Simulation summary

## beta-Si3N4 (space group P63/m), interstitial Si, charge -1, spin 1/2, about Cs symmetry, nucleus: N with 3 Si at 1.70 to 1.83 Å, 2.85 Å from the atom with the most spin, mean of 2 alike
PBEsol on HSE06 geometries results
a_iso(¹⁴N): 5.51 MHz
nitrogen-14 anisotropic hyperfine parameter (A∥ − a)/2: 2.27 MHz
C_Q(¹⁴N): -1.96 MHz
∫(ρ↑ − ρ↓) dV over the atom's Voronoi cell: 0.049 electrons

## wurtzite GaN, Co_Ga, charge 0, spin 2, about Cs symmetry, nucleus: N with 3 Ga at 1.94 to 1.95 Å and 1 Co at 1.96 Å, 1.96 Å from the atom with the most spin, mean of 3 alike
r2SCAN on HSE06 geometries results
remark: in a test radical the isotropic part was over 25% off the all-electron value
a_iso(¹⁴N): 8.47 MHz
nitrogen-14 anisotropic hyperfine parameter (A∥ − a)/2: 1.58 MHz

## wurtzite AlN (space group P63mc, no. 186), Al_i, charge 0, spin 1/2, about Cs symmetry, nucleus: N with 5 Al at 1.85 to 2.11 Å, 3.26 Å from the atom with the most spin
DD-PBE0 on HSE06 geometries results
a_iso(¹⁴N): 29.6 MHz
nitrogen-14 anisotropic hyperfine parameter (A∥ − a)/2: 2.80 MHz
C_Q(¹⁴N): -1.86 MHz
∫(ρ↑ − ρ↓) dV over the atom's Voronoi cell: 0.067 electrons